First-principles data

6-atom Ni cluster on CH3-covered Si(111) with full coverage of one CH3 on each top-layer Si atom (unreacted with the surface) was studied in r²SCAN+rVV10 (remark: this method missed its lab check; may include a change of the surface itself; an atom lies within the surface; a larger cell may hold a lower, longer shape; rests on an intact structure that is metastable against reacting with the surface; the flat form isn't level), where its energy of the heaped or upright form less the flat-lying form equals 0.30 eV.
Re_2/Gr (unreacted with the surface) was studied in r²SCAN+rVV10 (remark: this method missed its lab check), where its energy of the heaped or upright form less the flat-lying form equals -0.46 eV.
a cluster of 2 molybdenum atoms on an octahedrally coordinated (1T) HfS2 monolayer (unreacted with the surface) was studied in HSE06+D3(BJ)//r²SCAN+rVV10 (remark: the same calculation in r2SCAN+rVV10 missed its lab check; rests on an intact structure that is metastable against reacting with the surface; the program warned about an electronic state), where its energy of the heaped or upright form less the flat-lying form equals 0.48 eV.
Within r²SCAN+rVV10, Mo5 cluster adsorbed on the clean (-111) surface of monoclinic HfO2 (unreacted with the surface) (remark: this method missed its lab check) is found to have an energy of the heaped or upright form less the flat-lying form of -0.80 eV.
Within HSE06+D3(BJ)//r²SCAN+rVV10, a 6-atom Ag cluster on the bare MgO(100) surface (unreacted with the surface) (remark: the same calculation in r2SCAN+rVV10 missed its lab check) is found to have an energy of the heaped or upright form less the flat-lying form of 0.13 eV.
Within r²SCAN+rVV10, a 3-atom W cluster on bare β-Si3N4(0001) (unreacted with the surface) (remark: this method missed its lab check; the surface is metastable, as it has a lower form) is found to have an energy of the heaped or upright form less the flat-lying form of 0.89 eV.
Within r²SCAN+rVV10, a supported Re_3 cluster on bare α-Al2O3(0001) (unreacted with the surface) (remark: this method missed its lab check) is found to have an energy of the heaped or upright form less the flat-lying form of 0.35 eV.
Within RPBE, a 5-atom Sb cluster on Ta(110) (unreacted with the surface) (remark: the same calculation in r2SCAN+rVV10 missed its lab check) is found to have an energy of the heaped or upright form less the flat-lying form of 4.53 eV.
Within r²SCAN+rVV10, an adsorbed cobalt cluster of 6 atoms on clean distorted cubic TaN(100) (unreacted with the surface) (remark: this method missed its lab check; the slab's magnetism may be an artefact; a soft, vacancy-free slab, unlike the real crystal; the flat form isn't level) is found to have an energy of the heaped or upright form less the flat-lying form of -0.06 eV.
Within RPBE, a 5-atom Cu cluster on the bare RuO2(110) surface (unreacted with the surface) (remark: the same calculation in r2SCAN+rVV10 missed its lab check; the slab's magnetism may be an artefact; the flat form may be barely stable, or a saddle) is found to have an energy of the heaped or upright form less the flat-lying form of -0.93 eV.
Within r²SCAN+rVV10, a 6-atom Mo cluster on the bare NiAl(110) surface (unreacted with the surface) (remark: this method missed its lab check; a larger cell may hold a lower, longer shape) is found to have an energy of the heaped or upright form less the flat-lying form of 0.57 eV.
Pt_2 on NH-terminated TiN(111), NH filling every site of the next N layer (unreacted with the surface) was studied in RPBE (remark: the same calculation in r2SCAN+rVV10 missed its lab check; rests on an intact structure that is metastable against reacting with the surface; an idealized termination), where its energy of the heaped or upright form less the flat-lying form equals -0.30 eV.
a 4-atom Mo cluster on bare Si0.5Ge0.5(100), with buckled dimers (p(2×2)) (unreacted with the surface) was studied in DFT (PBEsol) (remark: the same calculation in r2SCAN+rVV10 missed its lab check; may include a change of the surface itself; an atom lies within the surface; a much lower form may have been missed; rests on an intact structure that is metastable against reacting with the surface; the heaped form may be barely stable, or a saddle; the flat form isn't level), where its energy of the heaped or upright form less the flat-lying form equals 0.85 eV.
Sn_6 on α-cristobalite SiO2(101) with 4.9 F/nm² (unreacted with the surface) was studied in rev-vdW-DF2 (remark: the same calculation in r2SCAN+rVV10 missed its lab check; the flat form isn't level), where its energy of the heaped or upright form less the flat-lying form equals -1.44 eV.
Pd_5 cluster adsorbed on Cu(100) (unreacted with the surface) was studied in DFT (PBEsol) (remark: the same calculation in r2SCAN+rVV10 missed its lab check; a larger cell may hold a lower, longer shape; rests on an intact structure that is metastable against reacting with the surface), where its energy of the heaped or upright form less the flat-lying form equals 0.83 eV.
a 5-atom Sn nanocluster on Ru(0001) with O occupying 25% of the hcp hollows in a (2×2) superstructure (unreacted with the surface) was studied in DFT (PBEsol) (remark: the same calculation in r2SCAN+rVV10 missed its lab check), where its energy of the heaped or upright form less the flat-lying form equals 1.76 eV.
a 5-atom Ir cluster on bare rutile TiO2(110) (unreacted with the surface) was studied in DFT (PBEsol) (remark: the same calculation in r2SCAN+rVV10 missed its lab check; depends on the slab's thickness), where its energy of the heaped or upright form less the flat-lying form equals -1.38 eV.
Within DFT (PBEsol), a 6-atom Ti cluster on the bare GaN(10-10) surface (unreacted with the surface) (remark: the same calculation in r2SCAN+rVV10 missed its lab check; a larger cell may hold a lower, longer shape; rests on an intact structure that is metastable against reacting with the surface) is found to have an energy of the heaped or upright form less the flat-lying form of -0.90 eV.
Within DFT (PBEsol), Ir_4/ZnO(10-10) (wurtzite, bare surface) (unreacted with the surface) (remark: the same calculation in r2SCAN+rVV10 missed its lab check; rests on an intact structure that is metastable against reacting with the surface; the flat form isn't level) is found to have an energy of the heaped or upright form less the flat-lying form of 0.14 eV.
a 2-atom Nb cluster on monolayer WSe2 (unreacted with the surface) was studied in rev-vdW-DF2 (remark: the same calculation in r2SCAN+rVV10 missed its lab check), where its energy of the heaped or upright form less the flat-lying form equals 0.44 eV.
Ni3 cluster adsorbed on monolayer WS2 (unreacted with the surface) was studied in DFT (PBEsol) (remark: the same calculation in r2SCAN+rVV10 missed its lab check), where its energy of the heaped or upright form less the flat-lying form equals 1.44 eV.
a 2-atom Ru cluster on bare ZrN(100) (unreacted with the surface) was studied in DFT (PBEsol) (remark: the same calculation in r2SCAN+rVV10 missed its lab check), where its energy of the heaped or upright form less the flat-lying form equals 2.50 eV.
Within r²SCAN+rVV10, a 2-atom Au cluster on the bare TaC(100) surface (unreacted with the surface) (remark: this method missed its lab check) is found to have an energy of the heaped or upright form less the flat-lying form of 0.66 eV.
Within r²SCAN+rVV10, a 6-atom Ti cluster on single-layer hexagonal BN (unreacted with the surface) (remark: this method missed its lab check) is found to have an energy of the heaped or upright form less the flat-lying form of -0.64 eV.